Calculated properties

S substituting for Al at the coincidence interface of RuAl(110) with N-terminated TiN(111) (one solute atom per 1.64 nm², matched at 13:21 surface cells, rotated by 11.3°, TiN strained by 1.7% and -1.2%) was studied in RPBE (remark: the same calculation in r2SCAN missed its lab check; an idealized interface, with no sites tried inside the TiN), where its Rice-Wang embrittlement energy per solute atom, signed negative for embrittlers and positive for cohesion enhancers, solute ending up on the TiN fracture surface equals 2.19 eV.
Within PBEsol ΔSCF on HSE06 geometries, a Ga atom (bonded to 4 O at 1.85 to 1.93 Å; 2.4 Å from the defect's centre; 1.2 Å into the amorphous In3GaZn2O8 from the interface) at an O vacancy (charge 0; 0.6 Å into the amorphous In3GaZn2O8 from the interface) in a stack of non-crystalline Al<sub>2</sub>O<sub>3</sub> layer over a non-crystalline In<sub>3</sub>GaZn<sub>2</sub>O<sub>8</sub> underlayer (remark: atoms' shifts narrowly missed their lab check; one small model of the interface) is found to have a Ga 2p CLS vs. the same atom with the defect absent of 0.05 eV, a Ga 2p binding-energy shift excluding final-state screening, vs. the same atom with no defect of 0.29 eV and a final-state component of the Ga 2p CLS vs. the same atom in the defect-free cell of -0.24 eV.
One impact of a neutral 50 eV Ar atom on α-quartz SiO<sub>2</sub>(0001) with 9.7 geminal silanols per nm² after 9.7 OH per nm² were exchanged for F (incident along the normal, on a line that passes 1.19 Å from F 1.3 Å above the top and 1.39 Å from Si at the top, slab at 0 K) was studied in PBEsol on r2SCAN geometries (remark: not checked against measurements; one trajectory, not a mean), where its lasting change in total energy on going from the undisturbed target and free incident particle to the relaxed target plus any departed particles at rest equals 3.56 eV.
Within LAK on r2SCAN geometries, a Zn atom (bonded to 4 O; 3.63 Å from the defect) at an O vacancy (charge +2; the missing O was bonded to 2 In, 1 Ga and 1 Zn; nearest metals In at 2.3 Å, Zn at 2.5 Å, Ga at 2.8 Å, In at 2.8 Å and Ga at 3.0 Å) in amorphous In-Ga-Zn oxide (In:Ga:Zn = 1:1:2) (remark: such values missed their lab check; a learned potential made the glass) is found to have a ⁶⁷Zn C_Q of -16.9 MHz.
Within PBE0-D3(BJ)/SMD//B3LYP-D4 with no outer waters, the reaction [Ge(OH)<sub>6</sub>]²⁻ + C<sub>7</sub>H<sub>6</sub>O<sub>3</sub> ⇌ [Ge(C<sub>7</sub>H<sub>4</sub>O<sub>3</sub>)(OH)<sub>4</sub>]²⁻ + 2 H<sub>2</sub>O in aqueous solution (ligand, in any protonation state: salicylate) (remark: not checked against measurements, and ωB97M-V/SMD's mean absolute error on binding constants is 9.3 log units) is found to have a log K value for the reaction at 25 °C of 13.5.
PtCl2(CO) + GeH4 → PtH(GeH3)Cl2(CO) (gas phase, oxidative addition) was studied in ωB97M-V on a saddle from the learned potential OrbMol-v2 (remark: not checked against measurements; DFT didn't confirm this saddle), where its saddle-point electronic energy relative to the reactant asymptote on the singlet PES (step 2 of 2) equals -105.1 kJ mol⁻¹.
the gas-phase oxidative addition CoCp(CO) + GeH4 → CoH(GeH3)Cp(CO) was studied in collision-limit rate theory on ωB97M-V//ωB97X-D3(BJ) (remark: this method missed its lab check on rates; no saddle was found, and the real rate may be far lower; needs a change of spin, so may be far slower; may be far slower at low pressure), where its log10 of an upper bound on the reaction probability per collision (300 °C, singlet path, high-pressure limit) equals -0.1 and its log10 of an upper bound on the reaction probability per collision (400 °C, singlet path, high-pressure limit) equals -0.3.
Within LC-ωPBE-D3(BJ)/SMD//B3LYP-D4, the aqueous cleavage of the Si-H bond of SiH2(OH)-H by F⁻ (3 further explicit waters, etchant at 1 mol/L, associative path) (remark: this method missed its lab check) is found to have a Gibbs free energy barrier at 25 °C (largest rise from the reactants or any preceding minimum) of 98.1 kJ mol⁻¹ and a common logarithm of the transition-state theory (TST) rate per bond per second in 1 molar etchant at 25 °C of -4.4.
C on O's site near the interface of amorphous Al2O3 on β-Ga2O3(-201) (3.4 Å into the β-Ga2O3 from interface 1) was studied in HISS (remark: one site in one model; a metastable level in HSE06; the same calculation in HSE06 missed its lab check), where its ε(+1/0) above the β-Ga<sub>2</sub>O<sub>3</sub> valence band maximum equals 3.88 eV and its ε(0/-1) above the β-Ga<sub>2</sub>O<sub>3</sub> valence band maximum equals 3.47 eV.
Within r2SCAN+rVV10, Si<sub>2</sub>H<sub>6</sub> on hydroxylated β-Ga<sub>2</sub>O<sub>3</sub>(010) with 5.8 μ1-OH and 5.8 bridging OH per nm² (coverage 0.73 per nm², intact) is found to have an adsorption-induced vacuum level shift of -0.06 eV.
the Si–H bond-breaking reaction of the model silicon cluster SiH(SiH<sub>3</sub>)<sub>2</sub>-H with HF<sub>2</sub>⁻ in water (1 further explicit water, etchant at 1 mol/L, associative path) was studied in r2SCAN-D4/SMD//B3LYP-D4 (remark: this method missed its lab check; no saddle was found, so a constrained structure stands in for it; with so few waters the separated reactants lie too high, so the etchant seems too reactive), where its Gibbs free energy ΔG at 25 °C of the second transition state, in which the Si–H bond breaks and hydrogen is transferred, referenced to infinitely separated reactants equals 73.2 kJ mol⁻¹.
Within HSE06, a P<sub>i</sub> center in zinc-blende aluminum arsenide [F-43m, cubic] (remark: a lower state may be missing; the guest may have taken a host atom's site; a charge may not be stable; this method missed its lab check) is found to have a transition level (3+/1+) above E<sub>v</sub> of 0.06 eV and a transition level (3+/1+) below E<sub>c</sub> of 2.03 eV.